Crystal	Case	Functional	Remark	Result
F-43m InAs host with cadmium incorporated at 3.12% of the indium lattice positions (5.6×10²⁰ cm⁻³)	periodic array of neutral dopants, at the undoped r2SCAN+rVV10 lattice, no spin-orbit coupling	HSE06 on r²SCAN geometries	not checked against measurements	Fermi level below the valence band edge (undoped host with as many holes in rigid bands) 0.190 eV; density of states at the Fermi level (undoped host with as many holes in rigid bands) 4.5e+21 per eV per cm³
methyl-terminated amorphous SiO2 with residual OH (2.8 Si-CH3 and 1.4 OH per nm²), a model of SiOCH	reaction OH* + BuPO3H2 → O2P(OH)Bu* + H2O (BuPO3H2 = butylphosphonic acid), 1.45 nm² cell	optB88-vdW//r²SCAN+rVV10	r2SCAN+rVV10 missed its lab check on barriers; one patch of a glass that a learned potential made; the slab may have a lower form	activation barrier (from the adsorbed state) 0.85 eV; transition-state energy (relative to the separated reactants) -0.57 eV
amorphous HfO2 on amorphous Al2O3	O atom (bonded to 3 Hf at 2.06 to 2.22 Å; 1.7 Å from the defect's centre; 2.6 Å into the amorphous HfO2 from the interface) at an O vacancy (charge +2; 4.1 Å into the amorphous HfO2 from the interface) in a stack	r²SCAN ΔSCF on HSE06 geometries	atoms' shifts narrowly missed their lab check; one small model of the interface	core-level O 1s binding-energy shift (relative to the same atom without the defect) 0.63 eV
P at the coincidence interface of Cu(111) with N-terminated TiN(111)	one solute atom per 0.66 nm², matched at 4:3 surface cells, rotated by 30°, TiN strained by -2.4% and -2.4%	r2SCAN	not checked against measurements; an idealized interface, with no sites tried inside the TiN	segregation energy from a substitutional site in bulk Cu (negative if bound) (most stable site) -0.22 eV
monolayer MoS2 capped with amorphous Al2O3	O atom (bonded to 2 Al at 1.68 to 1.72 Å with an angle of 119°; 3.1 Å from the defect's centre; 2.1 Å into the amorphous Al2O3 from the interface) at an O dangling bond (backed by two Al) with added H (charge 0; 1.7 Å into the amorphous Al2O3 from the interface) in a stack	HSE06 ΔSCF on HSE06+D3(BJ) geometries	atoms' shifts narrowly missed their lab check; one small model of the interface; includes a wider rearrangement of the stack	core-level O 1s binding-energy shift (relative to the mean line inside the amorphous Al2O3 without the defect) -0.77 eV
AlMe3 adsorbed on hydroxylated rutile SnO2(110), with 4.7 terminal OH and 4.7 bridging OH per nm²	coverage 0.78 per nm², intact	r²SCAN+rVV10	not checked against measurements; depends on the slab's thickness; counts from the monomer, though the vapour can be largely dimers; at best metastable, as a reacted form is lower in r2SCAN+rVV10	adsorption energy (negative if bound) -1.31 eV
isolated neutral Li–W diatomic system	lowest electronic state found, positive if the W end is positive	scalar-relativistic r²SCAN	-	dipole moment (0.125 Å apart) -0.06 D; dipole moment (0.15 Å apart) -0.07 D; dipole moment (0.2 Å apart) -0.04 D; dipole moment (0.25 Å apart) 0.02 D; dipole moment (0.3 Å apart) 0.10 D; dipole moment (0.35 Å apart) 0.18 D
*Ti(CH2)(CH3) → *Ti(CH3) + *CH2 on the Si-terminated (111) facet of C54-TiSi2	-	harmonic transition-state theory on r²SCAN+rVV10//rev-vdW-DF2	the same calculation in rev-vdW-DF2 missed its lab check on barriers	log10 of the forward rate constant in s⁻¹ (200 °C) 7.3; log10 of the forward rate constant in s⁻¹ (300 °C) 8.4; log10 of the forward rate constant in s⁻¹ (400 °C) 9.2; log10 of the backward rate constant in s⁻¹ (300 °C, per site at unit coverages) 7.6